BaMoO<sub>6</sub>Sn (P4<sub>2</sub>/mmc, No. 131) / DFT-r2SCAN / theoretical minimum vertical gap between the valence and conduction bands 2.36 eV
LaO<sub>3</sub>Tl (P6<sub>3</sub>/mmc, No. 194) / DFT-HSE06 / theoretical minimum vertical gap between the valence and conduction bands 2.98 eV / density 7.94 g/cm3 / formation energy with respect to competing phases -31 meV/atom
O<sub>6</sub>Sc<sub>2</sub>Sr<sub>3</sub> (R-3c, No. 167) / DFT-HSE06 / theoretical minimum vertical gap between the valence and conduction bands 5.32 eV / density 4.76 g/cm3 / formation energy with respect to competing phases 29 meV/atom
Cs<sub>4</sub>HgS<sub>2</sub> (R-3m, No. 166) / r2SCAN+rVV10 / theoretical minimum vertical gap between the valence and conduction bands 2.55 eV
BaY2MnHPO2F2 (R3m) / DFT-HSE06 / theoretical minimum vertical gap between the valence and conduction bands 2.61 eV
BiCl<sub>8</sub>Ta (Pnma, No. 62) / DFT-HSE06 / theoretical minimum vertical gap between the valence and conduction bands 3.39 eV
MnVO2 (R-3m) / DFT-HSE06 / theoretical minimum vertical gap between the valence and conduction bands 2.47 eV
Cl<sub>3</sub>LiSTi (P2/m, No. 10) / DFT-HSE06 / theoretical minimum vertical gap between the valence and conduction bands 2.34 eV
CrS<sub>3</sub>Sc (P6<sub>3</sub>22, No. 182) / DFT-HSE06 / theoretical minimum vertical gap between the valence and conduction bands 1.98 eV
MnFeF5 (Pmma) / r2SCAN+U / theoretical minimum vertical gap between the valence and conduction bands 1.07 eV
AgCs<sub>3</sub>O (P6<sub>3</sub>/mmc, No. 194) / DFT-HSE06 / theoretical minimum vertical gap between the valence and conduction bands 2.24 eV
Be<sub>2</sub>F<sub>8</sub>Sn (Pbam, No. 55) / DFT-HSE06 / theoretical minimum vertical gap between the valence and conduction bands 7.65 eV